Calculated properties

According to GGA-PBE, the B2 RuZr(110) surface (Pm-3m) (6.9 Å slab) has a work function of 3.9 eV.